Simulation summary

Compound & Symmetry & Case & Method & Remark & Result \\
\hline
triclinic VS₂N₃Br₂ & P-1 & neutral bromine vacancy defect (1-fold site), 32-atom host supercell, chemical potentials taken from the elemental phases & r²SCAN+D3(BJ)-ATM & - & defect formation enthalpy ΔH_f 1.41 eV \\
(110) tetragonal YTaO₄ surface & I4₁md & 7.3 Å thick & sX-LDA & - & E_vac − E_VBM 8.47 eV \\
monoclinic CaBiS₂Cl & C2/m & germanium replacing bismuth, substitution level 1/6 & DFT-r2SCAN & - & a-axis length 13.37 Å; b lattice parameter 3.984 Å; cell length c 9.991 Å; avg. dopant–NN distance (5 neighbors) 2.670 Å; relative change in mean atomic volume -0.560 % \\
tetragonal Ca₃LaSn₁₂ & P4/mmm & neutral lanthanum on the calcium site (site 1 of 2), 32-atom host supercell, chemical potentials taken from the elemental phases & AM05 & doubtful: it includes the strain energy of another functional's geometry & defect formation enthalpy ΔH_f -0.78 eV \\
hexagonal NbPtGe & P-6m2 & neutral platinum on the germanium site, 36-atom host supercell, chemical potentials taken from the elemental phases & DFT-r2SCAN & - & defect formation enthalpy ΔH_f -1.00 eV \\
(010) monoclinic RbBr₂Cl surface & Cm & 12.8 Å thick & DFT (LDA) & - & electron affinity 4.56 eV \\
rhombohedral La₃Y₃ScSe₈ & R-3m & - & DFT-HSE06 & - & electronic DOS in a window of about ±0.4 eV centered on the Fermi energy 0.405 states/eV per atom \\
trigonal Mn₂Ga₂S₅ & P-3m1 & neutral sulfur vacancy defect (6-fold site), periodic cell with 36 atoms & PBEsol+DMFT & not the ground state & largest paramagnetic-state d-shell local moment at long times 4.763 μB; highest instantaneous on-site magnetic moment of the d electrons 4.788 μB \\
Zr2PdNi3Al2 & P3m1 & Ga substituting for Al (next to 3 Ni and 3 Pd), 1 in 8 & r²SCAN+SOC & - & electronic DOS in a window of about ±0.4 eV centered on the Fermi energy 0.572 states/eV per atom \\
cubic CrCo₇ & Fm-3m & - & DFT-r2SCAN & - & a-axis length 7.080 Å \\
(11-20) rhombohedral Hf₆AlN surface & R-3 & 4.1 Å thick & mBEEF & - & electronic DOS in a window of about ±0.2 eV centered on the Fermi energy 0.991 states/eV per atom \\
GaAl5N3P3 & P3m1 & Sn substituting for P (next to 4 Al), 1 in 12 & r²SCAN+D3(BJ) & - & theoretical occupied-unoccupied gap 0.000 eV \\
(001) orthorhombic Al₂VO₅ surface & Cmcm & 9.6 Å thick & r²SCAN+D3(BJ)-ATM & - & maximum site-projected spin moment 0.784 μB \\
Zr2TaGe6 & C222 & - & MS-B86bl & doubtful: it includes the strain energy of another functional's geometry & ΔE_mix vs. P6222 ZrGe₂ and P6222 TaGe₂ -8.740 meV per atom \\
rhombohedral MgHgS₂ & R-3m & neutral magnesium on the mercury site, periodic cell with 28 atoms & DD-r²SCANH & - & theoretical largest E_g near the Fermi energy 2.828 eV; theoretical occupied-unoccupied gap 2.828 eV \\
orthorhombic Hf₃AlN & Cmcm & lead replacing hafnium (14-fold site), substitution level 1/18 & DFT (LDA) & - & electronic DOS in a window of about ±0.4 eV centered on the Fermi energy 0.556 states/eV per atom \\
(101) tetragonal CaLa₂Pd₂ surface & P4/mbm & 12.7 Å thick & HISS & - & WF 2.81 eV \\
orthorhombic Ag₂SnSiTe₄ & Fmm2 & copper replacing tin, substitution level 1/4 & MACE-MPA-0 (machine-learned potential) & - & substitution energy E_sub 0.24 eV \\
orthorhombic Si₆CGe₅ & C222 & neutral oxygen interstitial, periodic cell with 24 atoms & DFT-HSE06 & - & theoretical largest E_g near the Fermi energy 0.840 eV; theoretical occupied-unoccupied gap 0.840 eV \\
Sc2ZrCoCu2Al3 & Amm2 & - & PET-OMat-S (machine-learned potential) & - & atomic volume 16.5 Å³ per atom \\
(001) orthorhombic ZrInSn surface & Cmcm & 4.2 Å thick & r²SCAN+SOC & doubtful & electronic DOS in a window of about ±0.2 eV centered on the Fermi energy 0.337 states/eV per atom \\
tetragonal BeHg₃Te₄ & I-42m & - & DFT-HSE06 & - & ΔH_f -0.31 eV/atom \\
(110) orthorhombic Ag₉Cu surface & Pmmm & 9.3 Å thick & DFT (LDA) & doubtful & electronic DOS in a window of about ±0.2 eV centered on the Fermi energy 0.404 states/eV per atom \\
V4C3 & Cmmm & neutral C interstitial, 28-atom cell, C-rich & TM & doubtful: it includes the strain energy of another functional's geometry & defect formation enthalpy ΔH_f -0.85 eV \\
orthorhombic TiV₂Mn & Immm & - & DFT-PBEsol & - & bulk modulus 196 GPa \\
tetragonal V₈Cr & I4/mmm & - & DFT (LDA) & - & theoretical bandgap 0.00 eV \\
Ta2VO6 & P-31m & (11-20) surface, 7.7 Å film & DFT-r2SCAN & - & surface energy 1.54 J m-2 \\
monoclinic InGa₅PAs₅ & P2 & oxygen replacing arsenic (site 3 of 3), substitution level 1/10 & DFT-HSE06 & - & substitution energy E_sub -0.01 eV \\
trirutile-type MgTa₂O₆ & - & sulfur replacing oxygen (site 2 of 2), substitution level 1/24 & DFT-HSE06 & - & a-axis length 4.785 Å; cell length c 9.255 Å; avg. dopant–NN distance (3 neighbors) 2.323 Å; relative change in mean atomic volume 3.365 % \\
tetragonal ZnIr₂Te₄ & I4₁/amd & indium replacing zinc, substitution level 1/4 & DFT-HSE06 & doubtful: it includes the strain energy of another functional's geometry & substitution energy E_sub 0.98 eV \\
triclinic Cd₄P₇Te & P1 & closely spaced dopants & DFT-HSE06 & doubtful: it includes the strain energy of another functional's geometry & defect pairing energy (negative when pairing is favourable) -1.695 eV \\
Zr2Se3Te & Cc & sheet, 2 layers & rVV10 & - & E_vac − E_VBM 5.32 eV \\